First-principles data

Within optB88-vdW, scheelite ZrGeO4 is found to have a computed band gap of 3.6 eV.
Within BLYP, Sc4YN5 (Immm) (remark: doubtful: the gap is so narrow that the bands may be crossed or inverted) is found to have a computed band gap of 0.1 eV.